Sr2Mg2HfScPt4 (C222) by r²SCAN => Hf–neighbour distance averaged over the 4 closest atoms 2.662 Å
HfZrSi4C6 (Cm) by HSE06 => Hf–neighbour distance averaged over the 4 closest atoms 2.164 Å, Zr–neighbour distance averaged over the 4 closest atoms 2.177 Å